First-principles data

[CrO$_{2}$(OH)$_{2}$](aq) + C$_{6}$H$_{8}$O$_{7}$(aq) = [CrO$_{2}$(C$_{6}$H$_{7}$O$_{7}$)(OH)](aq) + H$_{2}$O, ligand, in any protonation state: citrate | LC-ωPBE-D3(BJ)/SMD//B3LYP-D4 with no outer waters (remark: not checked against measurements, and ωB97M-V/SMD's mean absolute error on binding constants is 9.3 log units) | base-10 logarithm of the equilibrium constant at 25 °C -2.5
aqueous-phase conversion of [WO$_{2}$(C$_{2}$HO$_{4}$)(C$_{2}$O$_{4}$)(OH)]²⁻ to [WO(C$_{2}$O$_{4}$)$_{3}$]²⁻ with uptake of one C$_{2}$H$_{2}$O$_{4}$ and release of 2 H$_{2}$O, ligand, in any protonation state: oxalate | PBE0-D3(BJ)/SMD//B3LYP-D4 with no outer waters (remark: not checked against measurements, and ωB97M-V/SMD's mean absolute error on binding constants is 9.3 log units) | base-10 logarithm of the equilibrium constant at 25 °C 0.9
complexation equilibrium [Hf(H$_{3}$SiO$_{4}$)(OH)(H$_{2}$O)$_{5}$]²⁺ + H$_{4}$SiO$_{4}$ ⇄ [Hf(H$_{3}$SiO$_{4}$)$_{2}$(H$_{2}$O)$_{6}$]²⁺ in water, ligand, in any protonation state: silicate | ωB97M-V/C-PCM//B3LYP-D4 with no outer waters (remark: not checked against measurements, and ωB97M-V/SMD's mean absolute error on binding constants is 9.3 log units) | base-10 logarithm of the equilibrium constant at 25 °C 3.2
reaction [WO(OH)3(H2O)2] + H3PO4 ⇌ [WO(H2PO4)(OH)2(H2O)2] + H2O in aqueous solution, ligand, in any protonation state: phosphate | ωB97M-V/C-PCM//B3LYP-D4 with no outer waters (remark: not checked against measurements, and ωB97M-V/SMD's mean absolute error on binding constants is 9.3 log units) | base-10 logarithm of the equilibrium constant at 25 °C 7.2
[Pt(OH)$_{4}$(H$_{2}$O)$_{2}$](aq) + C$_{2}$H$_{4}$O$_{2}$(aq) = [Pt(C$_{2}$H$_{3}$O$_{2}$)(OH)$_{3}$(H$_{2}$O)$_{2}$](aq) + H$_{2}$O, ligand, in any protonation state: acetate | PBE0-D3(BJ)/SMD//B3LYP-D4 with no outer waters (remark: not checked against measurements, and ωB97M-V/SMD's mean absolute error on binding constants is 9.3 log units) | base-10 logarithm of the equilibrium constant at 25 °C 7.1
reaction [Ge(H$_{2}$SiO$_{4}$)(OH)$_{4}$]²⁻ + H$_{4}$SiO$_{4}$ ⇌ [Ge(H$_{3}$SiO$_{4}$)$_{2}$(OH)$_{4}$]²⁻ in aqueous solution, ligand, in any protonation state: silicate | PBE0-D3(BJ)/SMD//B3LYP-D4 with no outer waters (remark: not checked against measurements, and ωB97M-V/SMD's mean absolute error on binding constants is 9.3 log units) | base-10 logarithm of the equilibrium constant at 25 °C 4.3
aqueous complexation of [MoO(OH)$_{3}$(H$_{2}$O)] by H$_{4}$SiO$_{4}$ to produce [MoO(H$_{3}$SiO$_{4}$)(OH)$_{2}$(H$_{2}$O)$_{2}$], ligand, in any protonation state: silicate | ωB97M-V/C-PCM//B3LYP-D4 with no outer waters (remark: not checked against measurements, and ωB97M-V/SMD's mean absolute error on binding constants is 9.3 log units) | base-10 logarithm of the equilibrium constant at 25 °C 1.6
aqueous complexation of [B(C$_{2}$H$_{3}$O$_{2}$)(OH)$_{2}$] by C$_{2}$H$_{4}$O$_{2}$ to produce [B(C$_{2}$H$_{3}$O$_{2}$)$_{2}$(OH)(H$_{2}$O)], ligand, in any protonation state: acetate | PBE0-D3(BJ)/SMD//B3LYP-D4 with no outer waters (remark: not checked against measurements, and ωB97M-V/SMD's mean absolute error on binding constants is 9.3 log units) | base-10 logarithm of the equilibrium constant at 25 °C -7.1
[WO(C$_{6}$H$_{4}$O$_{2}$)(C$_{6}$H$_{5}$O$_{2}$)(OH)](aq) + C$_{6}$H$_{6}$O$_{2}$(aq) = [WO(C$_{6}$H$_{4}$O$_{2}$)(C$_{6}$H$_{5}$O$_{2}$)$_{2}$](aq) + H$_{2}$O, ligand, in any protonation state: catecholate | r2SCAN-D4/SMD//B3LYP-D4 with 12 explicit outer waters (remark: not checked against measurements, and ωB97M-V/SMD's mean absolute error on binding constants is 2.5 log units) | base-10 logarithm of the equilibrium constant at 25 °C -4.9
aqueous ligand exchange reaction [Hf(C$_{2}$O$_{4}$)(OH)$_{4}$]²⁻ + C$_{2}$H$_{2}$O$_{4}$ → [Hf(C$_{2}$O$_{4}$)$_{2}$(OH)$_{2}$(H$_{2}$O)]²⁻ + H$_{2}$O, ligand, in any protonation state: oxalate | LC-ωPBE-D3(BJ)/SMD//B3LYP-D4 with no outer waters (remark: not checked against measurements, and ωB97M-V/SMD's mean absolute error on binding constants is 9.3 log units) | base-10 logarithm of the equilibrium constant at 25 °C 18.6
aqueous ligand exchange reaction [Hf(OH)$_{6}$]²⁻ + C$_{6}$H$_{6}$O → [Hf(C$_{6}$H$_{5}$O)(OH)$_{5}$]²⁻ + H$_{2}$O, ligand, in any protonation state: phenolate | ωB97M-V/SMD//B3LYP-D4 with no outer waters (remark: not checked against measurements, and ωB97M-V/SMD's mean absolute error on binding constants is 9.3 log units) | base-10 logarithm of the equilibrium constant at 25 °C 2.7 | standard free energy of reaction (ΔG°_r, 25 °C) -15.3 kJ mol⁻¹
the aqueous equilibrium [Sb(OH)4]⁻ + C6H8O7 ⇌ [Sb(C6H4O7)(H2O)2]⁻ + 2 H2O, ligand, in any protonation state: citrate | ωB97M-V/C-PCM//B3LYP-D4 with no outer waters (remark: not checked against measurements, and ωB97M-V/SMD's mean absolute error on binding constants is 9.3 log units) | base-10 logarithm of the equilibrium constant at 25 °C 13.1
the aqueous equilibrium [TiO(H2O)5]²⁺ + C4H6O5 ⇌ [TiO(C4H6O5)(H2O)4]²⁺ + H2O, ligand, in any protonation state: L-malate | PBE0-D3(BJ)/SMD//B3LYP-D4 with no outer waters (remark: not checked against measurements, and ωB97M-V/SMD's mean absolute error on binding constants is 9.3 log units) | base-10 logarithm of the equilibrium constant at 25 °C -1.2
ligand substitution in aqueous medium ([Pt(OH)$_{4}$(H$_{2}$O)$_{2}$] + C$_{2}$H$_{5}$NO$_{2}$ ⇄ [Pt(C$_{2}$H$_{4}$NO$_{2}$)(OH)$_{3}$(H$_{2}$O)] + 2 H$_{2}$O), ligand, in any protonation state: glycinate | ωB97M-V/C-PCM//B3LYP-D4 with no outer waters (remark: not checked against measurements, and ωB97M-V/SMD's mean absolute error on binding constants is 9.3 log units) | base-10 logarithm of the equilibrium constant at 25 °C 19.8
the aqueous equilibrium [Ta(HPO4)(OH)4(H2O)]⁻ + H3PO4 ⇌ [Ta(HPO4)(H2PO4)(OH)3]⁻ + 2 H2O, ligand, in any protonation state: phosphate | ωB97M-V/SMD//B3LYP-D4 with 12 explicit outer waters plus a DLPNO-CCSD(T) correction found without them (remark: not checked against measurements, and ωB97M-V/SMD's mean absolute error on binding constants is 2.5 log units) | base-10 logarithm of the equilibrium constant at 25 °C 5.7
the aqueous equilibrium [MoO3(HPO4)]²⁻ + H3PO4 + H2O ⇌ [MoO2(HPO4)(H2PO4)(OH)(H2O)]²⁻, ligand, in any protonation state: phosphate | ωB97M-V/SMD//B3LYP-D4 with 12 explicit outer waters plus a DLPNO-CCSD(T) correction found without them (remark: not checked against measurements, and ωB97M-V/SMD's mean absolute error on binding constants is 2.5 log units) | base-10 logarithm of the equilibrium constant at 25 °C 1.8